Calculated properties

CsF6RhTl (space group No. 149) by r²SCAN -> electron mass (in the ab plane) 34 m_e
FLi5O4V (space group No. 9) by r2SCAN+U -> electron mass (at 24° from a) 3.0 m_e, electron mass (along [101]) 8.5 m_e, electron mass (along b) 21 m_e
ClFIn2 (space group No. 11) by r2SCAN+rVV10 -> electron mass (along b) 0.20 m_e, electron mass (along [10−1]) 0.39 m_e, electron mass (at 9° from [101]) 0.70 m_e
CuO8P2Sb (space group No. 11) by r²SCAN -> electron mass (along b) 0.37 m_e, electron mass (at 17° from [10−1]) 3.4 m_e, electron mass (at 21° from [101]) 5.2 m_e